{"formula": "Cu2MnSn", "sg": "Fm-3m", "xc": "r2SCAN", "ρ [g cm⁻³]": 8.38, "formation energy ΔE_cp relative to the most competing phases [meV per atom]": 71, "cohesive energy [eV per atom]": 3.56, "density of states at the Fermi level [per eV per atom]": 0.25}
{"formula": "Ca2CuIn3", "sg": "P3m1", "xc": "r2SCAN", "ρ [g cm⁻³]": 5.41, "formation energy ΔE_cp relative to the most competing phases [meV per atom]": 86, "cohesive energy [eV per atom]": 2.95, "density of states at the Fermi level [per eV per atom]": 0.46}
{"formula": "Rb2Ti4O9", "sg": "C2/m", "xc": "r2SCAN+U", "ρ [g cm⁻³]": 4.00, "formation energy ΔE_cp relative to the most competing phases [meV per atom]": -7}
{"formula": "TaMoN2", "sg": "Pmmn", "xc": "r2SCAN", "ρ [g cm⁻³]": 12.25, "formation energy ΔE_cp relative to the most competing phases [meV per atom]": 211, "cohesive energy [eV per atom]": 6.53, "density of states at the Fermi level [per eV per atom]": 0.60}
{"formula": "Mg2ZnAs2", "sg": "Ibca", "xc": "r2SCAN+rVV10", "ρ [g cm⁻³]": 3.96, "formation energy ΔE_cp relative to the most competing phases [meV per atom]": 36, "cohesive energy [eV per atom]": 2.85}
{"formula": "V15WC8", "sg": "Cm", "xc": "r2SCAN", "ρ [g cm⁻³]": 6.64, "formation energy ΔE_cp relative to the most competing phases [meV per atom]": 22, "cohesive energy [eV per atom]": 6.33, "density of states at the Fermi level [per eV per atom]": 0.47}
{"formula": "Tl3AsSe4", "sg": "Pnma", "xc": "r2SCAN+rVV10", "ρ [g cm⁻³]": 7.02, "formation energy ΔE_cp relative to the most competing phases [meV per atom]": -7, "cohesive energy [eV per atom]": 2.95}
{"formula": "Nd5Ta2O12", "sg": "C2/m", "xc": "r2SCAN", "ρ [g cm⁻³]": 7.50, "formation energy ΔE_cp relative to the most competing phases [meV per atom]": 32, "density of states at the Fermi level [per eV per atom]": 0.08}
{"formula": "BaGa2GeSe6", "sg": "P1", "xc": "r2SCAN+rVV10", "ρ [g cm⁻³]": 5.14, "formation energy ΔE_cp relative to the most competing phases [meV per atom]": -7, "cohesive energy [eV per atom]": 3.83, "expt.": "BaGa2GeSe6 (trigonal, R3): density = 5.201 g/cm³ (X-ray density)"}
{"formula": "La2Ru", "sg": "Pnma", "xc": "r2SCAN", "ρ [g cm⁻³]": 7.51, "formation energy ΔE_cp relative to the most competing phases [meV per atom]": -31, "cohesive energy [eV per atom]": 5.04, "density of states at the Fermi level [per eV per atom]": 0.61}
{"formula": "Bi3InTa4O16", "sg": "P2", "xc": "r2SCAN+rVV10", "ρ [g cm⁻³]": 8.98, "formation energy ΔE_cp relative to the most competing phases [meV per atom]": 54, "cohesive energy [eV per atom]": 6.15}
{"formula": "Ho2CF2", "sg": "P-3m1", "xc": "r2SCAN+rVV10", "ρ [g cm⁻³]": 8.93, "formation energy ΔE_cp relative to the most competing phases [meV per atom]": -107}
{"formula": "Pm2MgSe4", "sg": "Fd-3m", "xc": "r2SCAN+rVV10", "ρ [g cm⁻³]": 5.07, "formation energy ΔE_cp relative to the most competing phases [meV per atom]": 78}
{"formula": "Sc6Co5Ru", "sg": "Immm", "xc": "r2SCAN", "ρ [g cm⁻³]": 5.89, "formation energy ΔE_cp relative to the most competing phases [meV per atom]": 10, "cohesive energy [eV per atom]": 4.85, "density of states at the Fermi level [per eV per atom]": 0.26}
{"formula": "Nd2RhSi3", "sg": "P6/mmm", "xc": "r2SCAN+rVV10", "ρ [g cm⁻³]": 6.43, "formation energy ΔE_cp relative to the most competing phases [meV per atom]": -26, "density of states at the Fermi level [per eV per atom]": 0.39}
{"formula": "Cd2TeO5", "sg": "P2_1/c", "xc": "r2SCAN", "ρ [g cm⁻³]": 6.99, "formation energy ΔE_cp relative to the most competing phases [meV per atom]": 13, "cohesive energy [eV per atom]": 3.58}
{"formula": "Ti3PdZn2", "sg": "Pmmm", "case": "no spin", "xc": "r2SCAN", "ρ [g cm⁻³]": 6.92, "cohesive energy [eV per atom]": 3.82, "density of states at the Fermi level [per eV per atom]": 1.05}
{"formula": "BaZr(PO4)2", "sg": "P-3m1", "xc": "r2SCAN+rVV10", "ρ [g cm⁻³]": 3.88, "formation energy ΔE_cp relative to the most competing phases [meV per atom]": 9, "cohesive energy [eV per atom]": 6.26}
{"formula": "La3Sb2P", "sg": "P-3m1", "case": "no spin", "xc": "r2SCAN+rVV10", "ρ [g cm⁻³]": 5.93, "cohesive energy [eV per atom]": 5.23, "density of states at the Fermi level [per eV per atom]": 0.083}
{"formula": "ZnAl2GeN4", "sg": "Pmn2_1", "xc": "r2SCAN", "ρ [g cm⁻³]": 4.73, "formation energy ΔE_cp relative to the most competing phases [meV per atom]": -3, "cohesive energy [eV per atom]": 4.94}
{"formula": "Ni2Co3O8", "sg": "C2/m", "xc": "r2SCAN", "ρ [g cm⁻³]": 5.61, "formation energy ΔE_cp relative to the most competing phases [meV per atom]": 69, "cohesive energy [eV per atom]": 4.67, "density of states at the Fermi level [per eV per atom]": 0.17}
{"formula": "AuInTe2", "sg": "I-42m", "xc": "r2SCAN+rVV10", "ρ [g cm⁻³]": 7.06, "formation energy ΔE_cp relative to the most competing phases [meV per atom]": 8, "cohesive energy [eV per atom]": 3.14}
{"formula": "Hf7N", "sg": "R-3", "xc": "r2SCAN", "ρ [g cm⁻³]": 13.12, "formation energy ΔE_cp relative to the most competing phases [meV per atom]": 96, "cohesive energy [eV per atom]": 6.60, "density of states at the Fermi level [per eV per atom]": 0.94}
{"formula": "Bi24PtSb7Se48", "sg": "Cm", "xc": "r2SCAN+rVV10", "ρ [g cm⁻³]": 7.02, "formation energy ΔE_cp relative to the most competing phases [meV per atom]": 49, "cohesive energy [eV per atom]": 3.06}